formula  space group  theory  calculated widest gap near the Fermi level [eV]  calculated gap between filled and empty levels [eV]
BaAl2S2Se2  Cccm, No. 66  DD-r²SCANH  5.099  5.099